crystal; symmetry; case; theory; remark; principal ¹⁷⁷Hf hyperfine value (smallest in size) [MHz]; principal ¹⁷⁷Hf hyperfine value (middle in size) [MHz]; principal ¹⁷⁷Hf hyperfine value (largest in size) [MHz]
hafnium(IV) oxide; No. 29; H–Y defect pair (H(i)–Y(Hf)), charge +1, spin 1/2, about C1 symmetry, nucleus: Hf with 7 O at 2.09 to 2.25 Å, 2.1 Å from the atom with the most spin; HSE06; "the electron may be partly the host's own; the isotropic part lacks core polarization"; -17.6; -17.9; -19.7